With r²SCAN+U, we obtain for PbFeB₂O₆ in R3̄ a mean Bader charge (Pb) of 1.78 e, a mean Bader charge (Fe) of 2.02 e, a mean Bader charge (B) of 2.41 e and a mean Bader charge (O) of -1.44 e.
With r²SCAN, we obtain for Sc₆As₂Te₃Se in C2/m a mean Bader charge (Sc) of 1.59 e, a mean Bader charge (As) of -1.95 e, a mean Bader charge (Te) of -1.35 e and a mean Bader charge (Se) of -1.59 e.
Calculations on silver lead oxide (Ag₅Pb₂O₆) in P3̄1m with r²SCAN yield a mean Bader charge (Ag) of 0.51 e, a mean Bader charge (Pb) of 1.96 e and a mean Bader charge (O) of -1.08 e.
Calculations on Ba₂Pt₄Ga₃Bi intermetallic in P4̄m2 with r²SCAN yield a mean Bader charge (Ba) of 1.32 e, a mean Bader charge (Pt) of -1.09 e, a mean Bader charge (Ga) of 0.48 e and a mean Bader charge (Bi) of 0.31 e.
With r²SCAN, we obtain for Zr₂PtAl₃ intermetallic in P6₃/mmc a mean Bader charge (Zr) of 1.17 e, a mean Bader charge (Pt) of -3.81 e and a mean Bader charge (Al) of 0.49 e.
With r²SCAN+rVV10, we obtain for C₄H₆CdO₂S₄ in C2/c a mean Bader charge (Cd) of 1.02 e, a mean Bader charge (H) of 0.08 e, a mean Bader charge (C) of 0.29 e, a mean Bader charge (O) of -1.13 e and a mean Bader charge (S) of -0.09 e.
Calculations on Cu₂AsS₃ in Cc with r²SCAN yield a mean Bader charge (Cu) of 0.60 e, a mean Bader charge (As) of 0.87 e and a mean Bader charge (S) of -0.69 e.
Calculations on lithium metatantalate in R3m with r²SCAN yield a mean Bader charge (Li) of 0.92 e, a mean Bader charge (Ta) of 3.04 e and a mean Bader charge (O) of -1.32 e.
With r²SCAN, we obtain for Ce2ReAl3 in P63/mmc a mean Bader charge (Ce) of 1.12 e, a mean Bader charge (Re) of -3.17 e and a mean Bader charge (Al) of 0.31 e.
With r²SCAN+rVV10, we obtain for cesium bismuth plutonium telluride (Cs₃BiPu₂Te₆) in C2/m a mean Bader charge (Cs) of 0.75 e, a mean Bader charge (Bi) of 0.91 e, a mean Bader charge (Pu) of 1.63 e and a mean Bader charge (Te) of -1.07 e.
Calculations on sodium cerium yttrium sulfide (Na₂CeYS₄) in P2/m with r²SCAN yield a mean Bader charge (Na) of 0.87 e, a mean Bader charge (Ce) of 1.87 e, a mean Bader charge (Y) of 2.04 e and a mean Bader charge (S) of -1.41 e.
With r²SCAN+rVV10, we obtain for C₁₃H₁₄ClN₅ in P1̄ a mean Bader charge (C) of 0.36 e, a mean Bader charge (H) of 0.06 e, a mean Bader charge (N) of -1.04 e and a mean Bader charge (Cl) of -0.25 e.
With r²SCAN+U, we obtain for cesium chromium uranium oxide (CsCrUO₆) in P2₁/c a mean Bader charge (Cs) of 0.92 e, a mean Bader charge (Cr) of 2.13 e, a mean Bader charge (U) of 3.08 e and a mean Bader charge (O) of -1.02 e.
With r²SCAN+rVV10, we obtain for Sr₂GaBi₄ intermetallic in I4/mmm a mean Bader charge (Sr) of 1.36 e, a mean Bader charge (Ga) of -0.18 e and a mean Bader charge (Bi) of -0.63 e.
Calculations on ordered Cd₀.₅Zn₀.₅O in Cm with r²SCAN yield a mean Bader charge (Cd) of 1.23 e, a mean Bader charge (Zn) of 1.27 e and a mean Bader charge (O) of -1.25 e.
With r²SCAN, we obtain for Mg₆Rh₅ intermetallic in Immm a mean Bader charge (Mg) of 1.55 e and a mean Bader charge (Rh) of -1.86 e.
Calculations on rubidium uranium oxide (Rb₃U₄O₁₂) in R3̄m with r²SCAN+U yield a mean Bader charge (Rb) of 0.84 e, a mean Bader charge (U) of 2.91 e and a mean Bader charge (O) of -1.18 e.
With r²SCAN+rVV10, we obtain for RbMnSb in P4/nmm a mean Bader charge (Rb) of 0.72 e, a mean Bader charge (Mn) of 0.69 e and a mean Bader charge (Sb) of -1.41 e.
With r²SCAN+rVV10, we obtain for Rb5Te3 in I4/m a mean Bader charge (Rb) of 0.75 e and a mean Bader charge (Te) of -1.26 e.
With r²SCAN, we obtain for KNa3Al4Si4O16 in P63 a mean Bader charge (K) of 0.87 e, a mean Bader charge (Na) of 0.90 e, a mean Bader charge (Al) of 2.58 e, a mean Bader charge (Si) of 3.33 e and a mean Bader charge (O) of -1.70 e.
Calculations on C₁₃H₉Cl₂N₅OS₂ in P1̄ with r²SCAN+rVV10 yield a mean Bader charge (C) of 0.34 e, a mean Bader charge (H) of 0.12 e, a mean Bader charge (O) of -1.18 e, a mean Bader charge (N) of -0.87 e, a mean Bader charge (S) of 0.27 e and a mean Bader charge (Cl) of -0.23 e.
With r²SCAN+rVV10, we obtain for La6Ag2ON in P21/c a mean Bader charge (La) of 1.18 e, a mean Bader charge (Ag) of -1.90 e, a mean Bader charge (O) of -1.46 e and a mean Bader charge (N) of -1.84 e.
Calculations on Mg14ZnCrO16 in Pmmm with r²SCAN+U yield a mean Bader charge (Mg) of 1.74 e, a mean Bader charge (Zn) of 1.29 e, a mean Bader charge (Cr) of 1.42 e and a mean Bader charge (O) of -1.70 e.
With r²SCAN, we obtain for palladium gold antimonide (Pd₄AuSb) in C2/m a mean Bader charge (Pd) of -0.11 e, a mean Bader charge (Au) of -0.25 e and a mean Bader charge (Sb) of 0.69 e.